Calculated properties

We ran r²SCAN on cubic ScNiPdIn (F-43m) (remark: metallic, and in good metals electrons carry most of the heat) and found that its electronic part of the thermal conductivity at room temperature derived from the electrical resistivity via the W–F law is 41 W/(m K), its Pugh's ratio B/G is 2.75, its longitudinal sound velocity is 4.87 km/s, its vt is 2.41 km/s, its average sound velocity is 2.71 km/s, its Debye temp. is 317 K and its κph,min is 0.84 W/(m K).
When orthorhombic IrPtGe2 (Pmc21) is calculated with r²SCAN (remark: metallic, and in good metals electrons carry most of the heat), the electronic part of the thermal conductivity at room temperature derived from the electrical resistivity via the W–F law is 37 W/(m K), the Pugh's ratio B/G is 2.16, the longitudinal sound velocity is 4.56 km/s, the vt is 2.44 km/s, the average sound velocity is 2.73 km/s, the Debye temp. is 323 K and the κph,min is 0.83 W/(m K).
We ran r²SCAN on HfCuAl2 (P4/mmm) (remark: metallic, and in good metals electrons carry most of the heat) and found that its electronic part of the thermal conductivity at room temperature derived from the electrical resistivity via the W–F law is 64 W/(m K), its Pugh's ratio B/G is 1.51, its longitudinal sound velocity is 5.49 km/s, its vt is 3.26 km/s, its average sound velocity is 3.61 km/s, its Debye temp. is 428 K and its κph,min is 1.1 W/(m K).
When cubic Laves phase PrNi2 is calculated with r²SCAN (remark: metallic, and in good metals electrons carry most of the heat), the electronic part of the thermal conductivity at room temperature derived from the electrical resistivity via the W–F law is 32 W/(m K), the Pugh's ratio B/G is 3.07, the longitudinal sound velocity is 4.35 km/s, the vt is 2.07 km/s, the average sound velocity is 2.33 km/s, the Debye temp. is 274 K and the κph,min is 0.74 W/(m K).
We ran r²SCAN on Sr3MnN3 (P63/m) (remark: metallic, and in good metals electrons carry most of the heat) and found that its electronic thermal conductivity at room temperature from the Wiedemann–Franz law (PBEsol) is 3.9 W/(m K), its Pugh's ratio B/G is 1.72, its longitudinal sound velocity is 4.96 km/s, its vt is 2.84 km/s, its average sound velocity is 3.15 km/s, its Debye temp. is 352 K and its κph,min is 0.83 W/(m K).
When cubic RhZn7 (Fm-3m) is calculated with r²SCAN (remark: metallic, and in good metals electrons carry most of the heat), the electronic part of the thermal conductivity at room temperature derived from the electrical resistivity via the W–F law is 54 W/(m K), the Pugh's ratio B/G is 2.73, the longitudinal sound velocity is 4.65 km/s, the vt is 2.31 km/s, the average sound velocity is 2.59 km/s, the Debye temp. is 322 K and the κph,min is 0.90 W/(m K).
We ran r²SCAN on cubic Sc2RhIr (Fm-3m) (remark: metallic, and in good metals electrons carry most of the heat) and found that its electronic part of the thermal conductivity at room temperature derived from the electrical resistivity via the W–F law is 160 W/(m K), its Pugh's ratio B/G is 2.40, its longitudinal sound velocity is 5.17 km/s, its vt is 2.67 km/s, its average sound velocity is 2.99 km/s, its Debye temp. is 349 K and its κph,min is 0.90 W/(m K).
When tetragonal ScZn2Sn (P4/mmm) is calculated with r²SCAN (remark: metallic, and in good metals electrons carry most of the heat), the electronic part of the thermal conductivity at room temperature derived from the electrical resistivity via the W–F law is 69 W/(m K), the Pugh's ratio B/G is 1.48, the longitudinal sound velocity is 4.85 km/s, the vt is 2.89 km/s, the average sound velocity is 3.20 km/s, the Debye temp. is 362 K and the κph,min is 0.85 W/(m K).
When cubic V6CoPd (Pm-3) is calculated with r²SCAN (remark: metallic, and in good metals electrons carry most of the heat), the electronic part of the thermal conductivity at room temperature derived from the electrical resistivity via the W–F law is 6.6 W/(m K), the Pugh's ratio B/G is 2.10, the longitudinal sound velocity is 6.79 km/s, the vt is 3.66 km/s, the average sound velocity is 4.09 km/s, the Debye temp. is 517 K and the κph,min is 1.4 W/(m K).
When trigonal Hf2S (P-3m1) is calculated with r²SCAN (remark: metallic, and in good metals electrons carry most of the heat), the electronic part of the thermal conductivity at room temperature derived from the electrical resistivity via the W–F law is 32 W/(m K), the Pugh's ratio B/G is 2.08, the longitudinal sound velocity is 4.52 km/s, the vt is 2.45 km/s, the average sound velocity is 2.73 km/s, the Debye temp. is 303 K and the κph,min is 0.73 W/(m K).
We ran r²SCAN on tetragonal Ta4WRu (P4/mmm) (remark: metallic, and in good metals electrons carry most of the heat) and found that its electronic part of the thermal conductivity at room temperature derived from the electrical resistivity via the W–F law is 65 W/(m K), its Pugh's ratio B/G is 2.65, its longitudinal sound velocity is 4.71 km/s, its vt is 2.36 km/s, its average sound velocity is 2.64 km/s, its Debye temp. is 307 K and its κph,min is 0.80 W/(m K).
When tetragonal Sc5Rh4Si10 (P4/mbm) is calculated with r²SCAN (remark: metallic, and in good metals electrons carry most of the heat), the electronic thermal conductivity at room temperature from the Wiedemann–Franz law (PBEsol) is 7.7 W/(m K), the Pugh's ratio B/G is 2.19, the longitudinal sound velocity is 6.73 km/s, the vt is 3.58 km/s, the average sound velocity is 4.00 km/s, the Debye temp. is 471 K and the κph,min is 1.2 W/(m K).
We ran r²SCAN on tetragonal Ta3Pd2 (I4/mmm) (remark: metallic, and in good metals electrons carry most of the heat) and found that its electronic part of the thermal conductivity at room temperature derived from the electrical resistivity via the W–F law is 37 W/(m K), its Pugh's ratio B/G is 3.24, its longitudinal sound velocity is 4.46 km/s, its vt is 2.09 km/s, its average sound velocity is 2.35 km/s, its Debye temp. is 274 K and its κph,min is 0.74 W/(m K).
We ran r²SCAN on tetragonal Sc5GeS4 (I4/m) (remark: metallic, and in good metals electrons carry most of the heat) and found that its electronic part of the thermal conductivity at room temperature derived from the electrical resistivity via the W–F law is 30 W/(m K), its Pugh's ratio B/G is 1.56, its longitudinal sound velocity is 6.89 km/s, its vt is 4.05 km/s, its average sound velocity is 4.49 km/s, its Debye temp. is 507 K and its κph,min is 1.2 W/(m K).
When cubic ordered W0.75Mo0.25 (Fm-3m) is calculated with r²SCAN (remark: metallic, and in good metals electrons carry most of the heat), the electronic part of the thermal conductivity at room temperature derived from the electrical resistivity via the W–F law is 120 W/(m K), the Pugh's ratio B/G is 2.07, the longitudinal sound velocity is 5.47 km/s, the vt is 2.97 km/s, the average sound velocity is 3.31 km/s, the Debye temp. is 392 K and the κph,min is 1.0 W/(m K).
We ran r²SCAN on hexagonal Sc3NiGa2Al3 (P-62m) (remark: metallic, and in good metals electrons carry most of the heat) and found that its electronic part of the thermal conductivity at room temperature derived from the electrical resistivity via the W–F law is 24 W/(m K), its Pugh's ratio B/G is 1.27, its longitudinal sound velocity is 6.91 km/s, its vt is 4.28 km/s, its average sound velocity is 4.72 km/s, its Debye temp. is 547 K and its κph,min is 1.3 W/(m K).
We ran r²SCAN on Sc2P (P4/nmm) (remark: metallic, and in good metals electrons carry most of the heat) and found that its electronic part of the thermal conductivity at room temperature derived from the electrical resistivity via the W–F law is 17 W/(m K), its Pugh's ratio B/G is 1.41, its longitudinal sound velocity is 7.26 km/s, its vt is 4.39 km/s, its average sound velocity is 4.85 km/s, its Debye temp. is 545 K and its κph,min is 1.3 W/(m K).
We ran r²SCAN on Ti4C2PSe (P-6m2) (remark: metallic, and in good metals electrons carry most of the heat) and found that its electronic part of the thermal conductivity at room temperature derived from the electrical resistivity via the W–F law is 25 W/(m K), its Pugh's ratio B/G is 1.37, its longitudinal sound velocity is 8.36 km/s, its vt is 5.08 km/s, its average sound velocity is 5.62 km/s, its Debye temp. is 711 K and its κph,min is 1.9 W/(m K).
We ran r²SCAN on orthorhombic TaCoRuIr (Pmmm) (remark: metallic, and in good metals electrons carry most of the heat) and found that its electronic part of the thermal conductivity at room temperature derived from the electrical resistivity via the W–F law is 56 W/(m K), its Pugh's ratio B/G is 1.94, its longitudinal sound velocity is 5.35 km/s, its vt is 2.96 km/s, its average sound velocity is 3.30 km/s, its Debye temp. is 408 K and its κph,min is 1.1 W/(m K).
We ran r²SCAN on Rh7Ga (Fm-3m) (remark: metallic, and in good metals electrons carry most of the heat) and found that its electronic part of the thermal conductivity at room temperature derived from the electrical resistivity via the W–F law is 91 W/(m K), its Pugh's ratio B/G is 1.97, its longitudinal sound velocity is 6.07 km/s, its vt is 3.34 km/s, its average sound velocity is 3.72 km/s, its Debye temp. is 463 K and its κph,min is 1.2 W/(m K).
We ran r²SCAN on tetragonal Ni3InAl2 (P4/mmm) (remark: metallic, and in good metals electrons carry most of the heat) and found that its electronic part of the thermal conductivity at room temperature derived from the electrical resistivity via the W–F law is 110 W/(m K), its Pugh's ratio B/G is 2.22, its longitudinal sound velocity is 5.86 km/s, its vt is 3.11 km/s, its average sound velocity is 3.47 km/s, its Debye temp. is 441 K and its κph,min is 1.2 W/(m K).
We ran r²SCAN on tetragonal ScCu2Si2 (I4/mmm) (remark: metallic, and in good metals electrons carry most of the heat) and found that its electronic part of the thermal conductivity at room temperature derived from the electrical resistivity via the W–F law is 75 W/(m K), its Pugh's ratio B/G is 1.76, its longitudinal sound velocity is 6.65 km/s, its vt is 3.78 km/s, its average sound velocity is 4.20 km/s, its Debye temp. is 513 K and its κph,min is 1.3 W/(m K).
When tetragonal ScTiCu (P4/nmm) is calculated with r²SCAN (remark: metallic, and in good metals electrons carry most of the heat), the electronic part of the thermal conductivity at room temperature derived from the electrical resistivity via the W–F law is 11 W/(m K), the Pugh's ratio B/G is 2.33, the longitudinal sound velocity is 5.53 km/s, the vt is 2.89 km/s, the average sound velocity is 3.23 km/s, the Debye temp. is 372 K and the κph,min is 0.94 W/(m K).
When LaIn2Ge (P4mm) is calculated with r²SCAN (remark: metallic, and in good metals electrons carry most of the heat), the electronic part of the thermal conductivity at room temperature derived from the electrical resistivity via the W–F law is 25 W/(m K), the Pugh's ratio B/G is 1.63, the longitudinal sound velocity is 3.85 km/s, the vt is 2.24 km/s, the average sound velocity is 2.48 km/s, the Debye temp. is 249 K and the κph,min is 0.52 W/(m K).
We ran r²SCAN on cubic MgAgSn (F-43m) (remark: metallic, and in good metals electrons carry most of the heat) and found that its electronic part of the thermal conductivity at room temperature derived from the electrical resistivity via the W–F law is 95 W/(m K), its Pugh's ratio B/G is 2.58, its longitudinal sound velocity is 4.00 km/s, its vt is 2.02 km/s, its average sound velocity is 2.26 km/s, its Debye temp. is 238 K and its κph,min is 0.56 W/(m K).
When trigonal ScHf2N3 (P-3m1) is calculated with r²SCAN (remark: metallic, and in good metals electrons carry most of the heat), the electronic part of the thermal conductivity at room temperature derived from the electrical resistivity via the W–F law is 50 W/(m K), the Pugh's ratio B/G is 1.40, the longitudinal sound velocity is 6.84 km/s, the vt is 4.14 km/s, the average sound velocity is 4.58 km/s, the Debye temp. is 604 K and the κph,min is 1.7 W/(m K).
When Hf2B3 (Cmcm) is calculated with r²SCAN (remark: metallic, and in good metals electrons carry most of the heat), the electronic thermal conductivity at room temperature from the Wiedemann–Franz law (PBEsol) is 43 W/(m K), the Pugh's ratio B/G is 1.08, the longitudinal sound velocity is 6.65 km/s, the vt is 4.28 km/s, the average sound velocity is 4.70 km/s, the Debye temp. is 628 K and the κph,min is 1.7 W/(m K).
When tetragonal CaCuZnGe2 (I-4m2) is calculated with r²SCAN (remark: metallic, and in good metals electrons carry most of the heat), the electronic part of the thermal conductivity at room temperature derived from the electrical resistivity via the W–F law is 69 W/(m K), the Pugh's ratio B/G is 1.66, the longitudinal sound velocity is 4.92 km/s, the vt is 2.85 km/s, the average sound velocity is 3.16 km/s, the Debye temp. is 359 K and the κph,min is 0.86 W/(m K).
We ran r²SCAN on orthorhombic Sc3Si5 (Fdd2) (remark: metallic, and in good metals electrons carry most of the heat) and found that its electronic part of the thermal conductivity at room temperature derived from the electrical resistivity via the W–F law is 20 W/(m K), its Pugh's ratio B/G is 1.35, its longitudinal sound velocity is 7.52 km/s, its vt is 4.59 km/s, its average sound velocity is 5.07 km/s, its Debye temp. is 587 K and its κph,min is 1.4 W/(m K).
We ran r²SCAN on orthorhombic Sc4BS3 (Cmmm) (remark: metallic, and in good metals electrons carry most of the heat) and found that its electronic part of the thermal conductivity at room temperature derived from the electrical resistivity via the W–F law is 37 W/(m K), its Pugh's ratio B/G is 1.38, its longitudinal sound velocity is 7.68 km/s, its vt is 4.66 km/s, its average sound velocity is 5.15 km/s, its Debye temp. is 595 K and its κph,min is 1.4 W/(m K).
When hexagonal TiNbAlN (P-6m2) is calculated with r²SCAN (remark: metallic, and in good metals electrons carry most of the heat), the electronic part of the thermal conductivity at room temperature derived from the electrical resistivity via the W–F law is 29 W/(m K), the Pugh's ratio B/G is 1.59, the longitudinal sound velocity is 7.79 km/s, the vt is 4.56 km/s, the average sound velocity is 5.05 km/s, the Debye temp. is 631 K and the κph,min is 1.7 W/(m K).
We ran r²SCAN on orthorhombic Ti3WMo2B4 (Amm2) (remark: metallic, and in good metals electrons carry most of the heat) and found that its electronic part of the thermal conductivity at room temperature derived from the electrical resistivity via the W–F law is 45 W/(m K), its Pugh's ratio B/G is 1.31, its longitudinal sound velocity is 7.96 km/s, its vt is 4.89 km/s, its average sound velocity is 5.40 km/s, its Debye temp. is 717 K and its κph,min is 2.0 W/(m K).